Pca2₁ Hf0.5Zr0.5O2, (101) film at +1% biaxial strain, one quasi-random Hf16Zr16O64 cell, uniform polarization reversal through the tetragonal structure | r²SCAN+rVV10 | V‡ per cation site: 33.69 Å³ | calculated VBM–CBM gap (at the transition state): 4.82 eV